{"formula": "monoclinic HfO₂", "sg": "P2₁/c", "case": "strontium dopant on a hafnium site next to a niobium dopant on a hafnium site, charge -1, atom: O with 1 Nb at 1.87 Å, 1 Hf at 2.11 Å and 1 Sr at 2.47 Å, 1.9 Å from the defect", "xc": "r²SCAN", "ground-state partial charge on oxygen from Bader analysis [e]": -1.18, "Bader charge difference Δq of O (defective minus pristine crystal) [e]": 0.11}
{"formula": "amorphous InGaZnO₄ slab bearing 6.9 OH per square nanometer of surface", "case": "band of the bend of OH bonded to Ga and In (the 2nd highest in wavenumber of 3 such; one mode per cell) at the reacting site before the step O-H* + O-SiH2(NEt2)* → (O)2SiH2* + HNEt2 (earlier: SiH2(NEt2)2 binds at O-H and loses NEt2 as HNEt2), 1.2 nm² cell", "xc": "r2SCAN+rVV10", "remark": "such values missed their lab check in r2SCAN+rVV10; one small patch, and a learned potential made the glass", "vibrational frequency in the harmonic approximation [cm^-1]": 1033, "harmonic vibrational frequency upon H-to-D isotopic substitution [cm^-1]": 767}
{"formula": "GaP", "sg": "F-43m", "case": "Si on Ga's site at the P core of the 30° Shockley partial, Burgers vector 1/6⟨112⟩, line along ⟨110⟩, glide plane (111), core structure: glide set, with its core atoms paired along the line, one defect per 15.4 Å of line", "xc": "r²SCAN", "dNN(Si), bulk, q = +1 [angstrom]": 2.29, "Lowdin charge of Si, bulk defect in charge state +1 [e]": 0.47}
{"formula": "pristine Pd(111)", "case": "C atom (in CH3; bonded to 3 H, and to Pd of the surface; one of 2 alike) of reacted InMe3 (split into CH3In (on Pd) and 2 × CH3 (on Pd)), coverage 0.95 per nm²", "xc": "PBEsol ΔSCF on r2SCAN+rVV10 geometries", "remark": "not checked against measurements; other products may be lower", "chemical shift ΔEb of the C 1s core level, vacuum-referenced by adding the adsorbate-free surface's work function, relative to C bound to 3 H and In in an isolated In(CH3)3 molecule [eV]": -1.12}
{"formula": "bilayer α-In₂Se₃-type In₂Te₃ with both fourfold sides at the interface, sliding from AcBbA BcCaB to AcBbA CaAbC stacking", "case": "sites lettered from the bottom, anions in capitals", "xc": "optB86b-vdW", "remark": "not checked against measurements; a layer's own planes slip at some shifts, so it may keep its form only by symmetry; sensitive to the choice of valence shells; a change to the β form may be easier than sliding", "energy barrier to lateral sliding of the layers [meV per unit cell]": 26.45, "activation energy per unit area for layer sliding [meV/Å^2]": 1.624}
{"formula": "product complex of the gas-phase ligand exchange Cu(dmap)2 + AlH(CH3)2 → CuH(dmap) + Al(dmap)(CH3)2", "case": "doublet; dmap: 1-dimethylamino-2-propoxide", "xc": "ωB97X-D3(BJ)", "Cu–O separation for the bond that undergoes scission in the reaction [angstrom]": 1.96, "Cu–O Mayer BO (bond cleaved in the reaction)": 0.36, "Al–H separation for the bond that undergoes scission in the reaction [angstrom]": 4.27, "Al–H Mayer BO (bond cleaved in the reaction)": 0.00, "d(Cu–H) for the bond formed by the reaction [angstrom]": 1.54, "Mayer bond order for the copper–hydrogen bond established in the course of the reaction": 0.97}
{"formula": "reaction RhCl(CO)₂* → RhCl(CO)* + CO* on Al/Rh-terminated RhAl(110) precovered with 5.9 CH₃ per nm²", "case": "1.01 nm² cell", "xc": "harmonic transition-state theory on rev-vdW-DF2", "remark": "this method missed its lab check on clean surfaces' barriers; any barrier to entering the layer is left out; may be too fast, as any rise to the separated fragments isn't counted", "log10 of the unblocked reaction probability per gas-surface encounter at 300 °C (no blocking by the layer)": 0.0}
{"formula": "MIM structure with a monoclinic ZrO₂(010) dielectric, TiN(001) electrodes and 5.5 × 10¹⁴ cm⁻² of excess O", "case": "O atom (bonded to 2 Zr at 1.98 to 2.39 Å and 1 Ti at 1.99 Å; 2.7 Å from the defect's centre; 2.1 Å into the monoclinic ZrO2(010) from the electrode's outer plane) at Cl on N's site (in the electrode's outer plane) in a stack", "xc": "PBEsol ΔSCF on r2SCAN geometries", "remark": "atoms' shifts narrowly missed their lab check; one small model of the interface; the shift's zero is unsure by a few tenths of an eV", "ΔBE(O 1s) vs. the defect-free m-ZrO₂(010) mean at 3–5.5 Å from the metal [eV]": -0.70, "O 1s initial-state BE shift relative to the average for atoms between 3 and 5.5 Å from the metal in pristine monoclinic ZrO₂(010) [eV]": -0.26, "core-hole screening contribution to the O 1s BE shift, referenced to the average over sites 3–5.5 Å from the metal in defect-free m-ZrO₂(010) [eV]": -0.44}
{"formula": "4H-SiC", "sg": "P63mc", "case": "Mg on Si's site next to Si on C's site, 4H polytype, charge -1, spin 1/2, on the quasi-cubic site of C and the quasi-cubic site of Si, about C3v symmetry, nucleus: Si with 4 C at 1.90 to 1.91 Å, 3.26 Å from the atom with the most spin", "xc": "PBEsol on HSE06 geometries", "remark": "the isotropic part lacks core polarization", "²⁹Si isotropic hyperfine coupling constant [MHz]": -24.1, "anisotropic part b of the silicon-29 hyperfine interaction (where A∥ = a + 2b) [MHz]": -0.28}
{"formula": "free-standing Hf₀.₅Zr₀.₅O₂ slab (parent phase: tetragonal P42/nmc, orientation: (101), cation layers: 2)", "case": "indexed on a 3.6 × 3.6 × 5.2 Å cell, Hf and Zr in alternate planes, with 4 × (O replaced by 2 F) on each face per 45 Å² cell", "xc": "r2SCAN+rVV10", "remark": "not checked against measurements; the film left that phase as it relaxed, and what it became depends on the search", "mean bond length of F bound to 1 cation (at the face with the higher vacuum level) [Å]": 1.88, "mean Bader charge of F bound to 1 cation (at the face with the higher vacuum level) [e]": -0.64, "average bond length of 2-fold coordinated F at the surface with the higher vacuum level [angstrom]": 2.11, "average Bader charge of F bonded to 2 cations at the surface with the higher vacuum level [e]": -0.73, "average bond length of 3-fold coordinated F at the surface with the higher vacuum level [angstrom]": 2.26, "average Bader charge of F bonded to 3 cations at the surface with the higher vacuum level [e]": -0.78}
{"formula": "amorphous ZrO₂ on an amorphous SiO₂ substrate", "case": "O atom (bonded to 1 H at 0.97 Å and 3 Zr at 2.16 to 2.37 Å; bonded to the added H; 4.5 Å into the amorphous ZrO2 from the interface) at interstitial H (charge +1; 4.6 Å into the amorphous ZrO2 from the interface) in a stack", "xc": "r2SCAN ΔSCF on HSE06 geometries", "remark": "atoms' shifts narrowly missed their lab check; one small model of the interface", "change in the same atom's O 1s binding energy on introducing the defect [eV]": 2.38}
{"formula": "hexagonal InN", "case": "niobium dopant on an indium site", "xc": "DD-RSH-CAM + a hydrogenic model with r2SCAN's band mass", "remark": "an unsure finite-size correction; less sure for a partly filled d or f shell; this method missed its lab check", "transition level ε(2+/+) measured from the VBM [eV]": 0.66, "transition level ε(2+/+) measured down from the CBM [eV]": 0.02, "transition level ε(+/0) measured from the VBM [eV]": 0.68, "transition level ε(+/0) measured down from the CBM [eV]": 0.00}
{"formula": "surface reaction Ir(acac)(CO)₂* → Ir(CH₃C(O)CC(CH₃)O)(CO)₂* + H* on the Ir(211) surface carrying 7.7 preadsorbed CO per square nanometre", "case": "1.82 nm² cell, acac: acetylacetonate", "xc": "rev-vdW-DF2", "remark": "this method missed its lab check on clean surfaces' barriers; an adsorbed state may be short-lived; it may split as it lands; the barrier may be far too high, as the path may not begin at the reactant's lowest pose", "barrier height from the adsorbed reactant to the transition state [eV]": 0.74}
{"formula": "zinc-blende GaSb", "sg": "F4̄3m", "case": "copper interstitial, charge +1", "xc": "PBEsol (partly with r2SCAN force constants) + T-matrix", "remark": "not checked against measurements; the defect's scattering is probably a little low; a charged defect's resonance can depend on the cell's size; the host's gap nearly or wholly closes in this functional", "lowest frequency of resonant phonon scattering, identified from phase shifts, sharp or broad [THz]": 1.3}
{"formula": "gas-phase ion-pair formation e⁻ + Te(NEtMe)2 → Te(NEtMe)⁻ + NEtMe⁺ (rearranged) + e⁻", "xc": "CCSD(T)//ωB97X-D3(BJ)", "remark": "not checked against measurements", "reaction threshold energy from thermochemistry at 0 K [eV]": 5.35}
{"formula": "ZrC", "sg": "Fm-3m", "case": "in shear on (001) along [110], other stresses relaxed", "xc": "r²SCAN", "relative volume change at 21% shear strain [%]": 0.0, "relative volume change at 24.5% shear strain [%]": 0.2, "relative volume change at 28% shear strain [%]": 0.6, "relative volume change at 31.5% shear strain [%]": 1.1}
{"formula": "otherwise adsorbate-free Ge(001)-2×1 at −3.0% in-plane strain", "case": "reaction SiH3* → SiH2* + H* (decomposition of an adsorbed fragment; the group's H moves to a surface Ge atom that is three or more bonds from its site, and its Si atom bonds to a surface Ge atom that is two bonds from its site) at the two atoms of one dimer (Ge-SiH3 and Ge-H), 2.41 nm² cell", "xc": "r2SCAN+rVV10", "remark": "not checked against measurements; a state with two lone dangling bonds may have a lower, spin-polarized form", "ΔE_rxn [eV]": 0.13}
{"formula": "amorphous oxide of Ga and Zn in the atomic ratio 1:2", "case": "Zn atom (with a share of the trapped electrons; neighbours O at 1.96 and 2.01 Å; nearest metal Zn at 2.45 Å; 1.54 Å from the defect) at an O vacancy with one H 3.9 Å away (charge -1; as H on metal; the missing O was bonded to 1 Ga and 3 Zn; the metals nearest to the vacant site are Zn at 1.5 Å, Zn at 1.6 Å, Zn at 1.8 Å, Zn at 2.0 Å and Zn at 3.3 Å)", "xc": "r2SCAN ΔSCF", "remark": "not checked against measurements; a learned potential made the glass; metals trap two of the electrons, and in HSE06 such forms are almost never as stable as charge +1; without the cell's charged background, about 0.2 eV higher per unit of positive charge", "ΔBE(Zn 2p) relative to the Zn mean in the defect-free film [eV]": 0.53}
{"formula": "tetragonal O₃SrTi", "sg": "I4/mcm", "case": "silver dopant on a titanium site, charge -2, spin 1/2, about Ci symmetry, nucleus: Ti with 6 O at 1.80 to 2.02 Å, 3.89 Å from the atom with the most spin, mean of 2 alike", "xc": "PBEsol on HSE06 geometries", "remark": "hardly checked against measurements for such a metal; some of the distortion may be the host's own", "A_iso(⁴⁷Ti) [MHz]": -3.49, "A_dip(⁴⁷Ti) (A∥ = A_iso + 2A_dip) [MHz]": -1.09}
{"formula": "pristine Cu(111)", "case": "C atom (bonded to 2 H, C and In) of intact adsorbed (3-dimethylaminopropyl)dimethylindium, coverage 1.14 per nm²", "xc": "RPBE ΔSCF on r2SCAN+rVV10 geometries", "remark": "its lab check passed, but had no case like this; partly dissociated, with a bond stretched by over 18%; at best metastable, as a reacted form is lower", "EB(C 1s) (EF = 0, calibrated to one experimental line) [eV]": 283.01}
{"formula": "beta-Ga₂O₃", "sg": "C2/m", "case": "vacant oxygen site next to a lithium dopant on a gallium site, charge +2, spin 1, on the Ga site with 4 O at a mean 1.84 Å and the O site with 3 Ga at a mean 1.91 Å, about Cs symmetry, nucleus: Ga with 6 O at 1.94 to 2.12 Å, 3.45 Å from the atom with the most spin, mean of 2 alike", "xc": "DD-PBE0 on HSE06 geometries", "e²qQ/h for ⁶⁹Ga [MHz]": -20.2, "local spin population from Voronoi analysis [electrons]": -0.001}
{"formula": "pristine Rh(111)", "case": "intact adsorbed WOCl4, coverage 1.01 per nm²", "xc": "r2SCAN on r2SCAN+rVV10 geometries", "remark": "partly dissociated, with a bond stretched by over 18%; at best metastable, as a reacted form is lower", "work function after adsorption [eV]": 5.48}
{"formula": "0.25 ML O(hcp)/Ru(0001)-(2×2)", "case": "C atom (in C12H9Co2O6; bonded to C and 2 Co, and to 2 Ru of the surface) of reacted dicobalt hexacarbonyl tert-butylacetylene (split into C12H9Co2O6 (on O and Ru) and H (on Ru)), coverage 0.57 per nm²", "xc": "RPBE ΔSCF on r2SCAN+rVV10 geometries", "remark": "not checked against measurements; other products may be lower", "core-level C 1s binding-energy shift (relative to C bonded to H, C and 2 Co in gaseous CCTBA, after adding the adsorbate-free surface's work function) [eV]": -1.08}
{"formula": "one Ga atom adsorbed on a monolayer of h-BN", "xc": "transition-state theory on rev-vdW-DF2 with r2SCAN+rVV10's prefactor", "remark": "the same calculation in r2SCAN+rVV10 missed its lab check on barriers; only a scale, as the barrier is under 3 kT", "k_hop per path along the easiest direction (T = 25 °C) [s⁻¹]": 3.5e+11, "k_hop per path along the easiest direction (T = 100 °C) [s⁻¹]": 4.1e+11, "k_hop per path along the easiest direction (T = 250 °C) [s⁻¹]": 4.9e+11, "k_hop per path along the easiest direction (T = 400 °C) [s⁻¹]": 5.4e+11}